Computed values

- InSe, free-standing 2D crystal, under an in-plane biaxial strain of +2%: PBE strain energy per atom 5.314 meV per atom, average in-plane stress (tensile positive) 1.152 N/m
- TiSO5 (space group #62), -1.6% isotropic strain within the (100) plane: PET-OMAD-S (machine-learned potential) strain energy per atom 3.792 meV per atom, average in-plane stress (tensile positive) -2.834 GPa